Q: What does vdW-DF-C09 give for Cu$_{3}$Mn in #166 (remark: not the ground state)?
A: The magnetic moment per atom is 0.9 μB/atom.

Task: estimate the r2SCAN result for MnRuP$_{4}$ in #10 (on the lattice of MnRuAs4).
Answer: magnetic moment per atom 0.4 μB/atom